PBEsol gives wurtzite ZnTe [No. 186] (+3.6% shear, axes [11-20] and [0001]) a ΔE vs. the undeformed cell of 2.200 meV per atom and a shear stress component of 0.694 GPa. PET-OMat-S (machine-learned potential) gives Cd3Zn2Se2Te3 [No. 44] (-1% (010) biaxial strain) a ΔE vs. the undeformed cell of 1.443 meV per atom and an average in-plane stress (tensile positive) of -0.739 GPa. r²SCAN gives Sr2Bi2O7 [No. 74] (-1% (010) biaxial strain) a ΔE vs. the undeformed cell of 1.900 meV per atom and an average in-plane stress (tensile positive) of -2.021 GPa. PBEsol predicts that quartz (SiO2) [No. 154] ([0001] axis strained uniaxially by +1%) has a ΔE vs. the undeformed cell of 0.363 meV per atom and a uniaxial tensile stress (negative in compression) of 0.909 GPa.